DFT results

LAK on r2SCAN geometries predicts that a Ga atom (bonded to 4 O; 2.30 Å from the defect) at an O vacancy with one H 3.7 Å away (charge -1; as H on metal; the missing O was bonded to 2 Ga and 1 Zn; the metals nearest to the vacant site are Zn at 1.4 Å, In at 1.9 Å, Zn at 2.3 Å, Ga at 3.0 Å and Zn at 3.3 Å) in a-In–Ga–Zn–O with cation ratio In:Ga:Zn = 1:1:2 (remark: such values missed their lab check; a learned potential made the glass; metals trap two of the electrons, and in HSE06 such forms are almost never as stable as charge +1) has a C_Q(⁷¹Ga) of 22.0 MHz. LAK on r2SCAN geometries gives a Ga atom (bonded to 4 O; 2.40 Å from the defect) at interstitial H (charge +1; as a hydroxyl; nearest metals Ga at 2.3 Å, Ga at 2.4 Å, Zn at 2.5 Å, Zn at 2.9 Å and Ga at 3.1 Å) in a-In–Ga–Zn–O with cation ratio In:Ga:Zn = 1:3:2 (remark: such values missed their lab check; a learned potential made the glass; includes a lasting rearrangement of the glass) a C_Q(⁷¹Ga) of -12.4 MHz. r2SCAN with semicore states gives a Ga atom (bonded to 4 O at 1.83 to 1.89 Å) in a-GaZnO (Ga:Zn = 5:1) (defect-free quenched configuration #8) (remark: such values missed their lab check; a learned potential made the glass) a C_Q(⁷¹Ga) of -8.7 MHz. HSE06 on r2SCAN geometries gives a Ga atom (bonded to 4 O; 3.92 Å from the defect) at an O vacancy holding one H (charge +1; as H on metal; the missing O was bonded to 2 Ga and 1 Zn; nearest metals Ga at 1.9 Å, Ga at 1.9 Å, Zn at 2.3 Å, Zn at 3.6 Å and Zn at 3.7 Å) in a-In–Ga–Zn–O with cation ratio In:Ga:Zn = 1:4:1 (remark: such values missed their lab check; a learned potential made the glass; the sign means little, as η is near 1) a C_Q(⁷¹Ga) of -25.9 MHz. LAK on r2SCAN geometries gives a Ga atom (bonded to 5 O at 1.91 to 2.03 Å) in a-InGaO (In:Ga = 2:1) (defect-free quenched configuration #4) (remark: such values missed their lab check; a learned potential made the glass) a C_Q(⁷¹Ga) of 13.2 MHz. r²SCAN predicts that a Ga atom (bonded to 4 O; 3.58 Å from the defect) at an O vacancy (charge +2; the missing O was bonded to 3 Ga; nearest metals Ga at 1.6 Å, Ga at 2.0 Å, Ga at 2.1 Å, Ga at 3.6 Å and Ga at 3.6 Å) in amorphous Ga2O3 (remark: such values missed their lab check; a learned potential made the glass; includes a lasting rearrangement of the glass) has a C_Q(⁷¹Ga) of 10.3 MHz and a quadrupole asymmetry parameter η of 0.35. LAK on r2SCAN geometries predicts that a Ga atom (bonded to 4 O; to 5 O without the defect; 2.27 Å from the defect) at an O vacancy (charge +2; the missing O was bonded to 1 Ga and 3 Zn; nearest metals Zn at 2.2 Å, Ga at 2.3 Å, Zn at 2.5 Å, Zn at 2.6 Å and Ga at 3.1 Å) in amorphous In-Ga-Zn oxide (In:Ga:Zn = 1:3:6) (remark: such values missed their lab check; a learned potential made the glass; includes a lasting rearrangement of the glass) has a C_Q(⁷¹Ga) of 17.1 MHz. HSE06 on r2SCAN geometries predicts that a Ga atom (bonded to 4 O; 3.05 Å from the defect) at interstitial H (charge +1; as a hydroxyl; nearest metals In at 2.6 Å, In at 2.7 Å, In at 2.8 Å, In at 2.9 Å and Ga at 3.1 Å) in a-In–Ga–Zn–O with cation ratio In:Ga:Zn = 4:2:3 (remark: such values missed their lab check; a learned potential made the glass) has a C_Q(⁷¹Ga) of 14.5 MHz. r²SCAN gives a Ga atom (bonded to 4 O; to 5 O without the defect; 2.97 Å from the defect) at interstitial H (charge -1; as a hydroxyl; nearest metals Ga at 2.3 Å, Zn at 2.6 Å, In at 2.7 Å, Ga at 2.7 Å and Ga at 3.0 Å) in a-In–Ga–Zn–O with cation ratio In:Ga:Zn = 3:2:1 (remark: such values missed their lab check; a learned potential made the glass; it may ionize in a larger cell; metals trap two of the electrons, and in HSE06 such forms are almost never as stable as charge +1) a C_Q(⁷¹Ga) of 20.2 MHz and a quadrupole asymmetry parameter η of 0.75. r²SCAN predicts that a Ga atom (bonded to 5 O; to 4 O without the defect; 3.72 Å from the defect) at an O vacancy with one H 2.3 Å away (charge -1; as H on metal; the missing O was bonded to 1 In and 3 Ga; the metals nearest to the vacant site are Ga at 1.6 Å, Ga at 1.7 Å, Ga at 2.3 Å, In at 2.7 Å and Ga at 3.3 Å) in a-InGaO (In:Ga = 1:2) (remark: such values missed their lab check; a learned potential made the glass; metals trap two of the electrons, and in HSE06 such forms are almost never as stable as charge +1) has a C_Q(⁷¹Ga) of -7.1 MHz and a quadrupole asymmetry parameter η of 0.31. r2SCAN with semicore states gives a Ga atom (bonded to 4 O at 1.81 to 1.93 Å) in a-InGaO (In:Ga = 1:5) (defect-free quenched configuration #3) (remark: such values missed their lab check; a learned potential made the glass) a C_Q(⁷¹Ga) of -25.4 MHz. r2SCAN with semicore states gives a Ga atom (bonded to 4 O at 1.81 to 1.92 Å) in a-In–Ga–Zn–O with cation ratio In:Ga:Zn = 2:1:2 (defect-free quenched configuration #5) (remark: such values missed their lab check; a learned potential made the glass; the sign means little, as η is near 1) a C_Q(⁷¹Ga) of 20.9 MHz.